At the DFT-r2SCAN level, LaZnSbO in P4/nmm shows an aa component of the lattice thermal conductivity tensor at 300 K (BTE with r2SCAN force constants) of 4.80 W/(m·K), a κ_lat,b (300 K, BTE, r2SCAN) of 4.80 W/(m·K), a c-axis phonon thermal conductivity κph at T = 300 K (Boltzmann transport equation, r²SCAN meta-GGA) of 1.44 W/(m·K), a mean free path above which phonons carry half of the heat at 300 K (Boltzmann transport, r²SCAN) of 15.1 nm, a κL (avg., isotopically pure, 300 K, r2SCAN-BTE) of 3.70 W/(m·K) and a Γ_4ph/Γ_total of heat-carrying phonons at 300 K (r2SCAN, BTE) of 12.5 %.
At the DFT-r2SCAN level, Ti₈O₁₃ in R-3 shows an aa component of the lattice thermal conductivity tensor at 300 K (BTE with r2SCAN force constants) of 2.48 W/(m·K), a κ_lat,b (300 K, BTE, r2SCAN) of 2.48 W/(m·K), a c-axis phonon thermal conductivity κph at T = 300 K (Boltzmann transport equation, r²SCAN meta-GGA) of 2.81 W/(m·K), a mean free path above which phonons carry half of the heat at 300 K (Boltzmann transport, r²SCAN) of 27.4 nm, a κL (avg., isotopically pure, 300 K, r2SCAN-BTE) of 2.59 W/(m·K) and a Γ_4ph/Γ_total of heat-carrying phonons at 300 K (r2SCAN, BTE) of 7.0 %.
According to r²SCAN+rVV10, Mg2TeS in R3m has an aa component of the lattice thermal conductivity tensor at 300 K (BTE with r2SCAN force constants) of 12.86 W/(m·K), a κ_lat,b (300 K, BTE, r2SCAN) of 12.86 W/(m·K), a c-axis phonon thermal conductivity κph at T = 300 K (Boltzmann transport equation, r²SCAN meta-GGA) of 8.34 W/(m·K), a mean free path above which phonons carry half of the heat at 300 K (Boltzmann transport, r²SCAN) of 53.2 nm, a κL (avg., isotopically pure, 300 K, r2SCAN-BTE) of 11.98 W/(m·K) and a Γ_4ph/Γ_total of heat-carrying phonons at 300 K (r2SCAN, BTE) of 13.8 %.
According to DFT-r2SCAN, ErInO₃ in P6₃cm has an aa component of the lattice thermal conductivity tensor at 300 K (BTE with r2SCAN force constants) of 10.36 W/(m·K), a κ_lat,b (300 K, BTE, r2SCAN) of 10.36 W/(m·K), a c-axis phonon thermal conductivity κph at T = 300 K (Boltzmann transport equation, r²SCAN meta-GGA) of 12.62 W/(m·K), a mean free path above which phonons carry half of the heat at 300 K (Boltzmann transport, r²SCAN) of 136.1 nm, a κL (avg., isotopically pure, 300 K, r2SCAN-BTE) of 11.15 W/(m·K) and a Γ_4ph/Γ_total of heat-carrying phonons at 300 K (r2SCAN, BTE) of 3.9 %.
At the r²SCAN+rVV10 level, Cd₂Ge₂As₃P in C2 shows an aa component of the lattice thermal conductivity tensor at 300 K (BTE with r2SCAN force constants) of 6.86 W/(m·K), a κ_lat,b (300 K, BTE, r2SCAN) of 7.31 W/(m·K), a c-axis phonon thermal conductivity κph at T = 300 K (Boltzmann transport equation, r²SCAN meta-GGA) of 7.29 W/(m·K), a mean free path above which phonons carry half of the heat at 300 K (Boltzmann transport, r²SCAN) of 219.8 nm, a κL (avg., isotopically pure, 300 K, r2SCAN-BTE) of 7.26 W/(m·K) and a Γ_4ph/Γ_total of heat-carrying phonons at 300 K (r2SCAN, BTE) of 12.8 %.
According to r²SCAN+rVV10, HfTeSe4 in P2/m has an aa component of the lattice thermal conductivity tensor at 300 K (BTE with r2SCAN force constants) of 1.36 W/(m·K), a κ_lat,b (300 K, BTE, r2SCAN) of 5.97 W/(m·K), a c-axis phonon thermal conductivity κph at T = 300 K (Boltzmann transport equation, r²SCAN meta-GGA) of 5.83 W/(m·K), a mean free path above which phonons carry half of the heat at 300 K (Boltzmann transport, r²SCAN) of 69.0 nm, a κL (avg., isotopically pure, 300 K, r2SCAN-BTE) of 4.41 W/(m·K) and a Γ_4ph/Γ_total of heat-carrying phonons at 300 K (r2SCAN, BTE) of 9.4 %.
At the r²SCAN+rVV10 level, Sr₂Bi₂Te₅ in P-3m1 shows an aa component of the lattice thermal conductivity tensor at 300 K (BTE with r2SCAN force constants) of 2.15 W/(m·K), a κ_lat,b (300 K, BTE, r2SCAN) of 2.15 W/(m·K), a c-axis phonon thermal conductivity κph at T = 300 K (Boltzmann transport equation, r²SCAN meta-GGA) of 0.80 W/(m·K), a mean free path above which phonons carry half of the heat at 300 K (Boltzmann transport, r²SCAN) of 20.1 nm, a κL (avg., isotopically pure, 300 K, r2SCAN-BTE) of 1.71 W/(m·K) and a Γ_4ph/Γ_total of heat-carrying phonons at 300 K (r2SCAN, BTE) of 8.5 %.
According to r²SCAN+rVV10, CsV₃O₈ in P2₁/m has an aa component of the lattice thermal conductivity tensor at 300 K (BTE with r2SCAN force constants) of 2.62 W/(m·K), a κ_lat,b (300 K, BTE, r2SCAN) of 2.28 W/(m·K), a c-axis phonon thermal conductivity κph at T = 300 K (Boltzmann transport equation, r²SCAN meta-GGA) of 1.11 W/(m·K), a mean free path above which phonons carry half of the heat at 300 K (Boltzmann transport, r²SCAN) of 10.8 nm, a κL (avg., isotopically pure, 300 K, r2SCAN-BTE) of 2.01 W/(m·K) and a Γ_4ph/Γ_total of heat-carrying phonons at 300 K (r2SCAN, BTE) of 8.1 %.
At the DFT-r2SCAN level, Ra₂Ge in Fm-3m (remark: without scattering by electrons; metallic, and in good metals electrons carry most of the heat; the lattice part leaves out scattering by electrons, so may be too high) shows an aa component of the lattice thermal conductivity tensor at 300 K (BTE with r2SCAN force constants) of 2.21 W/(m·K), a κ_lat,b (300 K, BTE, r2SCAN) of 2.21 W/(m·K), a c-axis phonon thermal conductivity κph at T = 300 K (Boltzmann transport equation, r²SCAN meta-GGA) of 2.21 W/(m·K), a κL (avg., isotopically pure, 300 K, r2SCAN-BTE) of 2.21 W/(m·K) and a κL along the highest-κ direction at 300 K (r2SCAN, BTE) of 2.21 W/(m·K).
According to r²SCAN+rVV10, Ga5As3S3 in Pmm2 has an aa component of the lattice thermal conductivity tensor at 300 K (BTE with r2SCAN force constants) of 19.82 W/(m·K), a κ_lat,b (300 K, BTE, r2SCAN) of 7.39 W/(m·K), a c-axis phonon thermal conductivity κph at T = 300 K (Boltzmann transport equation, r²SCAN meta-GGA) of 11.99 W/(m·K), a mean free path above which phonons carry half of the heat at 300 K (Boltzmann transport, r²SCAN) of 129.2 nm, a κL (avg., isotopically pure, 300 K, r2SCAN-BTE) of 13.27 W/(m·K) and a Γ_4ph/Γ_total of heat-carrying phonons at 300 K (r2SCAN, BTE) of 10.4 %.
According to DFT-r2SCAN, BaTm₂O₄ in Cmcm has an aa component of the lattice thermal conductivity tensor at 300 K (BTE with r2SCAN force constants) of 10.28 W/(m·K), a κ_lat,b (300 K, BTE, r2SCAN) of 6.47 W/(m·K), a c-axis phonon thermal conductivity κph at T = 300 K (Boltzmann transport equation, r²SCAN meta-GGA) of 6.18 W/(m·K), a mean free path above which phonons carry half of the heat at 300 K (Boltzmann transport, r²SCAN) of 28.2 nm, a κL (avg., isotopically pure, 300 K, r2SCAN-BTE) of 7.66 W/(m·K) and a Γ_4ph/Γ_total of heat-carrying phonons at 300 K (r2SCAN, BTE) of 6.5 %.
According to DFT-r2SCAN, Cu₂Ga₂SeS₃ in C2 has an aa component of the lattice thermal conductivity tensor at 300 K (BTE with r2SCAN force constants) of 9.81 W/(m·K), a κ_lat,b (300 K, BTE, r2SCAN) of 8.55 W/(m·K), a c-axis phonon thermal conductivity κph at T = 300 K (Boltzmann transport equation, r²SCAN meta-GGA) of 9.23 W/(m·K), a mean free path above which phonons carry half of the heat at 300 K (Boltzmann transport, r²SCAN) of 190.1 nm, a κL (avg., isotopically pure, 300 K, r2SCAN-BTE) of 9.28 W/(m·K) and a Γ_4ph/Γ_total of heat-carrying phonons at 300 K (r2SCAN, BTE) of 12.5 %.
At the r²SCAN+rVV10 level, Ce₃Pt₃Sb₄ in I-43d shows an aa component of the lattice thermal conductivity tensor at 300 K (BTE with r2SCAN force constants) of 2.51 W/(m·K), a κ_lat,b (300 K, BTE, r2SCAN) of 2.51 W/(m·K), a c-axis phonon thermal conductivity κph at T = 300 K (Boltzmann transport equation, r²SCAN meta-GGA) of 2.51 W/(m·K), a mean free path above which phonons carry half of the heat at 300 K (Boltzmann transport, r²SCAN) of 56.2 nm, a κL (avg., isotopically pure, 300 K, r2SCAN-BTE) of 2.61 W/(m·K) and a Γ_4ph/Γ_total of heat-carrying phonons at 300 K (r2SCAN, BTE) of 4.0 %.
At the DFT-r2SCAN level, MgMnTi₂O₆ in R3 (remark: without scattering by spins) shows an aa component of the lattice thermal conductivity tensor at 300 K (BTE with r2SCAN force constants) of 8.61 W/(m·K), a κ_lat,b (300 K, BTE, r2SCAN) of 8.61 W/(m·K), a c-axis phonon thermal conductivity κph at T = 300 K (Boltzmann transport equation, r²SCAN meta-GGA) of 7.53 W/(m·K), a κL (avg., isotopically pure, 300 K, r2SCAN-BTE) of 8.28 W/(m·K) and a κL along the highest-κ direction at 300 K (r2SCAN, BTE) of 8.61 W/(m·K).
According to r²SCAN+rVV10, Cd5Te4S in R3m has an aa component of the lattice thermal conductivity tensor at 300 K (BTE with r2SCAN force constants) of 3.17 W/(m·K), a κ_lat,b (300 K, BTE, r2SCAN) of 3.17 W/(m·K), a c-axis phonon thermal conductivity κph at T = 300 K (Boltzmann transport equation, r²SCAN meta-GGA) of 2.80 W/(m·K), a mean free path above which phonons carry half of the heat at 300 K (Boltzmann transport, r²SCAN) of 100.2 nm, a κL (avg., isotopically pure, 300 K, r2SCAN-BTE) of 3.07 W/(m·K) and a Γ_4ph/Γ_total of heat-carrying phonons at 300 K (r2SCAN, BTE) of 35.0 %.
According to DFT-r2SCAN, ordered Mg₀.₅Hg₀.₅Se in Pmn2₁ has an aa component of the lattice thermal conductivity tensor at 300 K (BTE with r2SCAN force constants) of 1.24 W/(m·K), a κ_lat,b (300 K, BTE, r2SCAN) of 0.54 W/(m·K), a c-axis phonon thermal conductivity κph at T = 300 K (Boltzmann transport equation, r²SCAN meta-GGA) of 0.89 W/(m·K), a mean free path above which phonons carry half of the heat at 300 K (Boltzmann transport, r²SCAN) of 9.3 nm, a κL (avg., isotopically pure, 300 K, r2SCAN-BTE) of 0.90 W/(m·K) and a Γ_4ph/Γ_total of heat-carrying phonons (r2SCAN, 300 K) of 34.4 %.
At the DFT-r2SCAN level, Sm₂MoO₆ in C2/c shows an aa component of the lattice thermal conductivity tensor at 300 K (BTE with r2SCAN force constants) of 2.61 W/(m·K), a κ_lat,b (300 K, BTE, r2SCAN) of 2.36 W/(m·K), a c-axis phonon thermal conductivity κph at T = 300 K (Boltzmann transport equation, r²SCAN meta-GGA) of 3.28 W/(m·K), a mean free path above which phonons carry half of the heat at 300 K (Boltzmann transport, r²SCAN) of 23.1 nm, a κL (avg., isotopically pure, 300 K, r2SCAN-BTE) of 2.78 W/(m·K) and a Γ_4ph/Γ_total of heat-carrying phonons at 300 K (r2SCAN, BTE) of 4.9 %.
According to DFT-r2SCAN, chalcopyrite CuGaSe2 in I-42d has an aa component of the lattice thermal conductivity tensor at 300 K (BTE with r2SCAN force constants) of 8.05 W/(m·K), a κ_lat,b (300 K, BTE, r2SCAN) of 8.05 W/(m·K), a c-axis phonon thermal conductivity κph at T = 300 K (Boltzmann transport equation, r²SCAN meta-GGA) of 8.83 W/(m·K), a mean free path above which phonons carry half of the heat at 300 K (Boltzmann transport, r²SCAN) of 292.6 nm, a κL (avg., isotopically pure, 300 K, r2SCAN-BTE) of 8.38 W/(m·K) and a Γ_4ph/Γ_total of heat-carrying phonons at 300 K (r2SCAN, BTE) of 15.3 %.
At the DFT-r2SCAN level, MgZr2O5 in Cmcm shows an aa component of the lattice thermal conductivity tensor at 300 K (BTE with r2SCAN force constants) of 10.33 W/(m·K), a κ_lat,b (300 K, BTE, r2SCAN) of 8.12 W/(m·K), a c-axis phonon thermal conductivity κph at T = 300 K (Boltzmann transport equation, r²SCAN meta-GGA) of 10.09 W/(m·K), a mean free path above which phonons carry half of the heat at 300 K (Boltzmann transport, r²SCAN) of 78.9 nm, a κL (avg., isotopically pure, 300 K, r2SCAN-BTE) of 9.58 W/(m·K) and a Γ_4ph/Γ_total of heat-carrying phonons at 300 K (r2SCAN, BTE) of 7.9 %.
At the DFT-r2SCAN level, MgAl₂SiN₄ in I-42m shows an aa component of the lattice thermal conductivity tensor at 300 K (BTE with r2SCAN force constants) of 125.68 W/(m·K), a κ_lat,b (300 K, BTE, r2SCAN) of 125.68 W/(m·K), a c-axis phonon thermal conductivity κph at T = 300 K (Boltzmann transport equation, r²SCAN meta-GGA) of 118.84 W/(m·K), a mean free path above which phonons carry half of the heat at 300 K (Boltzmann transport, r²SCAN) of 169.1 nm, a κL (avg., isotopically pure, 300 K, r2SCAN-BTE) of 131.51 W/(m·K) and a Γ_4ph/Γ_total of heat-carrying phonons at 300 K (r2SCAN, BTE) of 2.0 %.
According to DFT-r2SCAN, AuInS2 in P63/mmc has an aa component of the lattice thermal conductivity tensor at 300 K (BTE with r2SCAN force constants) of 5.58 W/(m·K), a κ_lat,b (300 K, BTE, r2SCAN) of 5.58 W/(m·K), a c-axis phonon thermal conductivity κph at T = 300 K (Boltzmann transport equation, r²SCAN meta-GGA) of 13.09 W/(m·K), a mean free path above which phonons carry half of the heat at 300 K (Boltzmann transport, r²SCAN) of 66.1 nm, a κL (avg., isotopically pure, 300 K, r2SCAN-BTE) of 8.12 W/(m·K) and a Γ_4ph/Γ_total of heat-carrying phonons at 300 K (r2SCAN, BTE) of 11.1 %.
At the r²SCAN+rVV10 level, HfSe₂ in P-3m1 shows an aa component of the lattice thermal conductivity tensor at 300 K (BTE with r2SCAN force constants) of 11.48 W/(m·K), a κ_lat,b (300 K, BTE, r2SCAN) of 11.48 W/(m·K), a c-axis phonon thermal conductivity κph at T = 300 K (Boltzmann transport equation, r²SCAN meta-GGA) of 2.22 W/(m·K), a mean free path above which phonons carry half of the heat at 300 K (Boltzmann transport, r²SCAN) of 69.5 nm, a κL (avg., isotopically pure, 300 K, r2SCAN-BTE) of 8.47 W/(m·K) and a Γ_4ph/Γ_total of heat-carrying phonons at 300 K (r2SCAN, BTE) of 5.8 %.
According to DFT-r2SCAN, CaFeTeO₆ in C2 (remark: without scattering by spins) has an aa component of the lattice thermal conductivity tensor at 300 K (BTE with r2SCAN force constants) of 9.30 W/(m·K), a κ_lat,b (300 K, BTE, r2SCAN) of 9.05 W/(m·K), a c-axis phonon thermal conductivity κph at T = 300 K (Boltzmann transport equation, r²SCAN meta-GGA) of 4.58 W/(m·K), a κL (avg., isotopically pure, 300 K, r2SCAN-BTE) of 7.73 W/(m·K) and a κL along the highest-κ direction at 300 K (r2SCAN, BTE) of 9.31 W/(m·K).
At the DFT-r2SCAN level, HfGeO4 in I41/a shows an aa component of the lattice thermal conductivity tensor at 300 K (BTE with r2SCAN force constants) of 13.82 W/(m·K), a κ_lat,b (300 K, BTE, r2SCAN) of 13.82 W/(m·K), a c-axis phonon thermal conductivity κph at T = 300 K (Boltzmann transport equation, r²SCAN meta-GGA) of 9.72 W/(m·K), a mean free path above which phonons carry half of the heat at 300 K (Boltzmann transport, r²SCAN) of 56.9 nm, a κL (avg., isotopically pure, 300 K, r2SCAN-BTE) of 12.58 W/(m·K) and a Γ_4ph/Γ_total of heat-carrying phonons at 300 K (r2SCAN, BTE) of 2.0 %.
According to DFT-r2SCAN, SrCd2O3 in Cmcm has an aa component of the lattice thermal conductivity tensor at 300 K (BTE with r2SCAN force constants) of 3.59 W/(m·K), a κ_lat,b (300 K, BTE, r2SCAN) of 3.98 W/(m·K), a c-axis phonon thermal conductivity κph at T = 300 K (Boltzmann transport equation, r²SCAN meta-GGA) of 8.36 W/(m·K), a mean free path above which phonons carry half of the heat at 300 K (Boltzmann transport, r²SCAN) of 29.9 nm, a κL (avg., isotopically pure, 300 K, r2SCAN-BTE) of 5.34 W/(m·K) and a Γ_4ph/Γ_total of heat-carrying phonons at 300 K (r2SCAN, BTE) of 13.9 %.
At the r²SCAN+rVV10 level, NaMnCl₄ in C2/c (remark: without scattering by spins) shows an aa component of the lattice thermal conductivity tensor at 300 K (BTE with r2SCAN force constants) of 1.10 W/(m·K), a κ_lat,b (300 K, BTE, r2SCAN) of 1.76 W/(m·K), a c-axis phonon thermal conductivity κph at T = 300 K (Boltzmann transport equation, r²SCAN meta-GGA) of 0.52 W/(m·K), a κL (avg., isotopically pure, 300 K, r2SCAN-BTE) of 1.31 W/(m·K) and a largest principal value of the lattice thermal conductivity tensor at 300 K from r²SCAN with van der Waals interactions of 1.8 W/(m·K).
At the DFT-r2SCAN level, B₂O₃-I shows an aa component of the lattice thermal conductivity tensor at 300 K (BTE with r2SCAN force constants) of 10.91 W/(m·K), a κ_lat,b (300 K, BTE, r2SCAN) of 10.91 W/(m·K), a c-axis phonon thermal conductivity κph at T = 300 K (Boltzmann transport equation, r²SCAN meta-GGA) of 4.97 W/(m·K), a mean free path above which phonons carry half of the heat at 300 K (Boltzmann transport, r²SCAN) of 13.9 nm, a κL (avg., isotopically pure, 300 K, r2SCAN-BTE) of 9.25 W/(m·K) and a Γ_4ph/Γ_total of heat-carrying phonons at 300 K (r2SCAN, BTE) of 13.0 %. As measured, B2O3 (amorphous) has a thermal conductivity of 0.58 W/(m K) (300 K).
According to DFT-r2SCAN, BaGa2B2O7 in Cmcm has an aa component of the lattice thermal conductivity tensor at 300 K (BTE with r2SCAN force constants) of 3.32 W/(m·K), a κ_lat,b (300 K, BTE, r2SCAN) of 4.23 W/(m·K), a c-axis phonon thermal conductivity κph at T = 300 K (Boltzmann transport equation, r²SCAN meta-GGA) of 4.77 W/(m·K), a mean free path above which phonons carry half of the heat at 300 K (Boltzmann transport, r²SCAN) of 37.1 nm, a κL (avg., isotopically pure, 300 K, r2SCAN-BTE) of 4.15 W/(m·K) and a Γ_4ph/Γ_total of heat-carrying phonons at 300 K (r2SCAN, BTE) of 14.7 %.
According to r²SCAN+rVV10, In₄S₃ in Pnnm has an aa component of the lattice thermal conductivity tensor at 300 K (BTE with r2SCAN force constants) of 0.66 W/(m·K), a κ_lat,b (300 K, BTE, r2SCAN) of 0.54 W/(m·K), a c-axis phonon thermal conductivity κph at T = 300 K (Boltzmann transport equation, r²SCAN meta-GGA) of 1.23 W/(m·K), a mean free path above which phonons carry half of the heat at 300 K (Boltzmann transport, r²SCAN) of 14.7 nm, a κL (avg., isotopically pure, 300 K, r2SCAN-BTE) of 0.81 W/(m·K) and a Γ_4ph/Γ_total of heat-carrying phonons at 300 K (r2SCAN, BTE) of 18.0 %.
At the DFT-r2SCAN level, CrTaO₄ in I4₁md (remark: without scattering by spins) shows an aa component of the lattice thermal conductivity tensor at 300 K (BTE with r2SCAN force constants) of 15.00 W/(m·K), a κ_lat,b (300 K, BTE, r2SCAN) of 15.00 W/(m·K), a c-axis phonon thermal conductivity κph at T = 300 K (Boltzmann transport equation, r²SCAN meta-GGA) of 16.34 W/(m·K), a κL (avg., isotopically pure, 300 K, r2SCAN-BTE) of 15.48 W/(m·K) and a κL along the highest-κ direction at 300 K (r2SCAN, BTE) of 16.34 W/(m·K).
According to r²SCAN+rVV10, ordered ZnTe₀.₂₅S₀.₇₅ in Pmn2₁ has an aa component of the lattice thermal conductivity tensor at 300 K (BTE with r2SCAN force constants) of 16.47 W/(m·K), a κ_lat,b (300 K, BTE, r2SCAN) of 14.62 W/(m·K), a c-axis phonon thermal conductivity κph at T = 300 K (Boltzmann transport equation, r²SCAN meta-GGA) of 17.49 W/(m·K), a mean free path above which phonons carry half of the heat at 300 K (Boltzmann transport, r²SCAN) of 278.8 nm, a κL (avg., isotopically pure, 300 K, r2SCAN-BTE) of 17.38 W/(m·K) and a Γ_4ph/Γ_total of heat-carrying phonons at 300 K (r2SCAN, BTE) of 18.6 %.
According to r²SCAN+rVV10, Cs3NaS2 in Ibam has an aa component of the lattice thermal conductivity tensor at 300 K (BTE with r2SCAN force constants) of 0.51 W/(m·K), a κ_lat,b (300 K, BTE, r2SCAN) of 0.57 W/(m·K), a c-axis phonon thermal conductivity κph at T = 300 K (Boltzmann transport equation, r²SCAN meta-GGA) of 0.94 W/(m·K), a mean free path above which phonons carry half of the heat at 300 K (Boltzmann transport, r²SCAN) of 8.2 nm, a κL (avg., isotopically pure, 300 K, r2SCAN-BTE) of 0.67 W/(m·K) and a Γ_4ph/Γ_total of heat-carrying phonons at 300 K (r2SCAN, BTE) of 15.4 %.